crystal  symmetry  functional  result
RbAsSe2  C2/c  r2SCAN+rVV10  Rb 4p orbital occupancy per atom 6.0; band center ε_4p − E_VBM of occupied Rb states -10.50 eV; As 4s orbital occupancy per atom 1.8; band center ε_4s − E_VBM of occupied As states -10.43 eV; As 4p orbital occupancy per atom 2.9; Se 4p orbital occupancy per atom 4.6
BaNiPdO4  Imma  r2SCAN+U  O 2p orbital occupancy per atom 5.1; band center ε_2p − E_VBM of occupied O states -3.17 eV